First-principles data

Formula  Symmetry  Theory  Result
trigonal PbH2CdO2Cl2  P3m1  DFT-HSE06  heat of formation -1.13 eV per atom
monoclinic ordered Lu2S2Te0.5Se0.5  C2/m  r2SCAN+SOC  average volume per atom 26.8 Å³ per atom
monoclinic PbGa2Te4  C2/m  DFT (LDA)  average DOS within approximately ±0.2 eV of the Fermi level 0.236 states/eV per atom
monoclinic CdSr2B2O6  C2/m  HISS  shear modulus (VRH average) 44.97 GPa; Young's modulus (Voigt–Reuss–Hill average) 118.3 GPa; maximum zone-centre phonon frequency ω_max of the modelled cell 1322 cm^-1; Poisson's ratio from the Hill-averaged bulk and shear moduli 0.315; polycrystalline longitudinal elastic wave velocity v_l 5.771 km s⁻¹; transverse sound velocity v_t of the polycrystalline aggregate 2.998 km s⁻¹